First-principles data

Formula & Space group & System & Method & Remark & Result \\
\hline
Si-precovered Ir(111) (16.5 × 10¹⁴ Si cm⁻²): H$_2$* → 2 H* & - & 1.03 nm² cell & rev-vdW-DF2 & this method missed its lab check on clean surfaces' barriers; the layer has a lower arrangement that the search missed; the layer is metastable; the clean surface's value is doubtful; it binds differently on the clean surface & TS energy shift, covered minus clean surface, gas-referenced 0.62 eV \\
monolayer of GeSe isostructural with SnS & - & at +2% biaxial strain, in a form with the cell's two metals shifted opposite ways, on the polar form's lattice & r²SCAN+rVV10 & not checked against measurements & energy relative to the polar phase 217.40 meV per 4-atom cell \\
Ti5Si3 & P63/mcm & Ni on Ti's site, the lowest of the inequivalent sites & optB86b-vdW on r²SCAN geometries & not checked against measurements; a lower electronic state may exist & heat of solution of nickel (references: bulk Ni and bulk Ti) 0.92 eV \\
originally adsorbate-free Ge(100) with buckled dimer rows in p(2×2) order, with 18.8 O nm⁻² added by adsorption & - & reaction H2O(g) → O(surface) + H2(g), 1.28 nm² cell & r²SCAN+rVV10 & this method missed its lab check on metals; a rebuilt layer, which a real surface needn't reach & average reaction energy from zero to this coverage -0.26 eV \\
AlN & P63mc & ordered alloy with Sn on 1 of 8 Al sites, wurtzite structure, neutral Al7SnN8 cell of symmetry P3m1, in tension along [0001], other stresses relaxed & RPBE & not checked against measurements; earlier instabilities weren't tested & ideal tensile strength (first maximum of the true stress) 24.5 GPa; engineering tensile strain at peak stress 11.2 %; relative change in theoretical tensile strength σ$_{th}$ vs. the pure host -31.0 % \\
InN(0001)-(2×2):H with N adatoms & - & reaction Mg(C5H5)2(g) + H* → MgC5H5* + C5H6(g) (exchange with a surface group; the molecule's C atom bonds to the surface group's H atom, and the rest of the molecule stays on the surface) at a surface N adatom, 1.30 nm² cell & RPBE//r²SCAN+rVV10 & not checked against measurements; a barrierless path may exist; a higher saddle may lie on the way; the saddle covers only a later part of the step & E$_a$ (relative to the adsorbed state) 1.37 eV; energy of the transition state above the separated reactants 1.75 eV; energy barrier of the reverse surface reaction, from adsorbed products 0.52 eV; overall reaction barrier, maximum energy rise from any state to a subsequent state, including product desorption 1.75 eV \\
3R-molybdenum disulfide & - & interstitial titanium (Ti$_{i}$), with the pure elements as reservoirs & rev-vdW-DF2 with HSE06 band edges & a lower state may be missing; not checked against measurements & formation energy with the Fermi level at midgap 0.48 eV; most stable charge state with the Fermi level at midgap 2 e \\
gaseous Sc(SiMe3)Cl2 & - & name: dichloro(trimethylsilyl)scandium & ωB97M-V//ωB97X-D3(BJ) & - & contribution of scandium 3d atomic orbitals to the molecular orbital holding the excess electron in the relaxed anion 63 %; contribution of scandium 4s atomic orbitals to the molecular orbital holding the excess electron in the relaxed anion 20 %; proportion of the added electron's orbital lying outside the occupied shells of the free atoms at the optimized anion geometry 17 %; root-mean-square radius of the excess electron's orbital at the optimized anion geometry 1.5 Å \\